DFT results

Within r²SCAN, MnCu4Zn in P4/mmm is found to have a manganese electric field gradient (Vzz) of -0.18 ×10²¹ V/m², a Mn quadrupolar asymmetry parameter ηQ of 0.00, an abs(CQ) for Mn of 1.44 MHz, a highest Mn NQR frequency of 0.433 MHz, a zinc electric field gradient (Vzz) of -0.93 ×10²¹ V/m² and a Zn quadrupolar asymmetry parameter ηQ of 0.00. Within r²SCAN, Rh6CaGe3Sb in P-6m2, No. 187 is found to have a calcium electric field gradient (Vzz) of -1.73 ×10²¹ V/m², a Ca quadrupolar asymmetry parameter ηQ of 0.00, an abs(CQ) for Ca of 1.71 MHz, a highest Ca NQR frequency of 0.366 MHz, a germanium electric field gradient (Vzz) of 7.88 ×10²¹ V/m² and a Ge quadrupolar asymmetry parameter ηQ of 0.57.